First-principles data

formula	symmetry	functional	theoretical E_g [eV]
AgMo(PO4)F2	P-1, triclinic	r²SCAN+rVV10	0.77